DFT results

According to DFT-PBEsol, CsScO2 in P63/mmc has a lowest zone-centre optic mode frequency (negative when imaginary) of 48.79 cm-1.
At the DFT-PBEsol level, CaMgS2 in Cmcm shows a lowest zone-centre optic mode frequency (negative when imaginary) of 83.47 cm-1, an average high-frequency dielectric constant of 4.987 and a n_∞ (orientational average) of 2.233.